Calculated properties

- rhombohedral BaAu [R$\bar{3}$m], in the BaIr lattice: HSE06 (remark: doubtful) min. optical phonon freq. at Γ (imag. as negative) 49.08 cm⁻¹